Computed values

α-quartz SiO$_{2}$(0001), fully dehydroxylated, Si–O–Si bridged, etch step (*O)3SiF + HF(g) + HF(g) → (*O)2SiF2 + *OH + HF(g) (HF breaking the Si-O back bond, with a second HF as the proton's relay; once the site has reacted with 1 HF), cell area 1.44 nm²
functional: HSE06-D3(BJ)//r²SCAN+rVV10 with a CCSD(T) cluster correction
remark: not checked against measurements; a better way to the gas may need less
desorption energy of the gas-phase product: 0.28 eV